First-principles data

compound, method, remark, result
"K single atom on free-standing 1L h-BN with a four-atom vacancy cluster (one N plus three neighbours) terminated by 6 H, one per rim atom", HSE06+rVV10 on r2SCAN+rVV10 geometries, not checked against measurements, penetration barrier through the sheet from the landing site 1.75 eV
"one sodium atom on an unsupported, defect-free monolayer of 1T-PtSe2", RPBE on r2SCAN+rVV10 geometries, not checked against measurements, penetration barrier through the sheet from the landing site 3.76 eV
single K atom on freestanding 1T-PtS2 monolayer with one S vacancy in the top S layer, r2SCAN+rVV10, not checked against measurements, "crossing barrier from the upper face to the lower face, with the landed adatom as initial state 5.24 eV; penetration barrier from below, relative to the landing site 5.06 eV"
"one ruthenium atom on an unsupported, defect-free monolayer of GaS", RPBE on r2SCAN+rVV10 geometries, "not checked against measurements; a trap on the path costs more to leave; the highest hop lies on one face, not in the crossing", penetration barrier through the sheet from the landing site 0.10 eV
one Ga atom on free-standing monolayer 1T-HfSe2 with one Se vacancy in the upper face, r2SCAN+rVV10, not checked against measurements; assumes that the spin changes freely, "crossing barrier from the upper face to the lower face, with the landed adatom as initial state 2.10 eV; penetration barrier from below, relative to the landing site 1.77 eV"
one Ga atom on free-standing graphene with a single C vacancy whose 3 rim atoms are replaced by N, r2SCAN+rVV10, not checked against measurements; leaving the opening costs more, penetration barrier through the sheet from the landing site 3.02 eV
Zr adatom on a free-standing graphene monolayer with one missing C atom, RPBE on r2SCAN+rVV10 geometries, not checked against measurements; leaving the opening costs more, penetration barrier through the sheet from the landing site 4.85 eV
"one Ir atom on suspended single-layer h-BN with a 21.8° tilt GB made of 5-7 rings, B-B bonded", HSE06+rVV10 on r2SCAN+rVV10 geometries, not checked against measurements, "crossing barrier from the upper face to the lower face, with the landed adatom as initial state 2.96 eV; penetration barrier from below, relative to the landing site 2.96 eV"
"one lead atom on an unsupported, defect-free monolayer of InSe", HSE06+rVV10 on r2SCAN+rVV10 geometries, not checked against measurements, penetration barrier through the sheet from the landing site 1.50 eV
"1T-PtS2 monolayer, free-standing, with adjacent upper-face and lower-face S vacancies at minimum separation and one Pt atom", r2SCAN+rVV10, not checked against measurements; the empty opening is metastable, penetration barrier through the sheet from the landing site 2.31 eV
one K atom on free-standing monolayer graphene with a single-hexagon pore of six missing atoms, rev-vdW-DF2 on r2SCAN+rVV10 geometries, not checked against measurements; leaving the opening costs more, penetration barrier through the sheet from the landing site 0.13 eV
one In atom on free-standing pristine monolayer 1T-ZrS2, rev-vdW-DF2 on r2SCAN+rVV10 geometries, not checked against measurements; may not be converged, penetration barrier through the sheet from the landing site 4.93 eV
Nb single atom on suspended monolayer h-BN with a single V_B defect, rev-vdW-DF2 on r2SCAN+rVV10 geometries, not checked against measurements; assumes that the spin changes freely; leaving the opening costs more, penetration barrier through the sheet from the landing site 1.32 eV
Rh adatom on a free-standing 1H-MoS2 monolayer with a nearest-neighbour S divacancy in the top layer, HSE06+rVV10 on r2SCAN+rVV10 geometries, not checked against measurements, "crossing barrier from the upper face to the lower face, with the landed adatom as initial state 3.41 eV; penetration barrier from below, relative to the landing site 1.73 eV"
one Al atom on free-standing monolayer 1T-TiS2 with one S vacancy in the upper face, RPBE on r2SCAN+rVV10 geometries, not checked against measurements, "crossing barrier from the upper face to the lower face, with the landed adatom as initial state 1.35 eV; penetration barrier from below, relative to the landing site 1.55 eV"
single F atom on a pristine freestanding 1H-WS2 monolayer, RPBE-D3(0) on r2SCAN+rVV10 geometries, "r2SCAN+rVV10 missed the one such barrier measured; the atom probably desorbs more easily than it passes; partly strain, at r2SCAN+rVV10's lattice constant", penetration barrier through the sheet from the landing site 3.92 eV
one Na atom on free-standing pristine monolayer 1H-MoSe2, HSE06+rVV10 on r2SCAN+rVV10 geometries, not checked against measurements, penetration barrier through the sheet from the landing site 5.53 eV
"InSe monolayer, free-standing, with one top-side Se point vacancy and one Ag atom", r2SCAN+rVV10, not checked against measurements, "crossing barrier from the upper face to the lower face, with the landed adatom as initial state 1.33 eV; penetration barrier from below, relative to the landing site 0.64 eV"
"1T-PtSe2 monolayer, free-standing, with adjacent upper-face and lower-face Se vacancies at minimum separation and one Ir atom", r2SCAN+rVV10, not checked against measurements; leaving the opening costs more, penetration barrier through the sheet from the landing site 1.19 eV
Au on free-standing pristine 1L h-BN under +6% biaxial strain (tensile), RPBE on r2SCAN+rVV10 geometries, not checked against measurements, penetration barrier through the sheet from the landing site 6.00 eV
"lone Cu atom on a one-layer-thick, defect-free h-BN membrane without a substrate", RPBE on r2SCAN+rVV10 geometries, not checked against measurements, penetration barrier through the sheet from the landing site 6.30 eV
"lone aluminum adatom on suspended monolayer graphene with a subnanometre pore of one missing C6 ring, its 6 rim atoms replaced by nitrogen", r2SCAN+rVV10, "not checked against measurements; the atom falls into the opening, which then holds it; leaving the opening costs more", penetration barrier through the sheet from the landing site 0.00 eV
single Sn atom on freestanding 1T-TiS2 monolayer with one S vacancy in the top S layer, rev-vdW-DF2 on r2SCAN+rVV10 geometries, not checked against measurements, "crossing barrier from the upper face to the lower face, with the landed adatom as initial state 3.24 eV; penetration barrier from below, relative to the landing site 3.15 eV"
Ir adatom on a free-standing graphene monolayer with one missing C atom, HSE06+rVV10 on r2SCAN+rVV10 geometries, not checked against measurements; leaving the opening costs more, penetration barrier through the sheet from the landing site 3.71 eV
single Y atom on freestanding 1T-PtS2 monolayer with one S vacancy in the top S layer, rev-vdW-DF2 on r2SCAN+rVV10 geometries, "not checked against measurements; a trap on the path costs more to leave; from below, a trap on the path costs more to leave", "crossing barrier from the upper face to the lower face, with the landed adatom as initial state 1.47 eV; penetration barrier from below, relative to the landing site 0.94 eV"
one Ag atom on free-standing monolayer 1T-PtS2 with one S vacancy in the upper face, r2SCAN+rVV10, not checked against measurements, "crossing barrier from the upper face to the lower face, with the landed adatom as initial state 3.03 eV; penetration barrier from below, relative to the landing site 2.17 eV"
one Pd atom on free-standing monolayer 1H-MoSe2 with one Mo vacancy, rev-vdW-DF2 on r2SCAN+rVV10 geometries, not checked against measurements; leaving the opening costs more, penetration barrier through the sheet from the landing site 0.07 eV
"one Au atom on suspended single-layer 1H-WS2 with two vertically aligned S vacancies, one per face", RPBE on r2SCAN+rVV10 geometries, not checked against measurements, penetration barrier through the sheet from the landing site 4.54 eV
one Re atom on free-standing pristine hexagonal bilayer SiO2, r2SCAN+rVV10, not checked against measurements, penetration barrier through the sheet from the landing site 1.18 eV
"InSe monolayer, free-standing, with one top-side Se point vacancy and one Co atom", r2SCAN+rVV10, "not checked against measurements; from below, a trap on the path costs more to leave", "crossing barrier from the upper face to the lower face, with the landed adatom as initial state 0.76 eV; penetration barrier from below, relative to the landing site 0.38 eV"
one Nb atom on free-standing monolayer 1H-MoS2 with one S vacancy in the upper face, HSE06+rVV10 on r2SCAN+rVV10 geometries, "not checked against measurements; from below, a trap on the path costs more to leave", "crossing barrier from the upper face to the lower face, with the landed adatom as initial state 4.28 eV; penetration barrier from below, relative to the landing site 1.64 eV"
"one Ta atom on suspended single-layer 1H-MoTe2 with two vertically aligned Te vacancies, one per face", r2SCAN+rVV10, not checked against measurements; leaving the opening costs more, penetration barrier through the sheet from the landing site 0.95 eV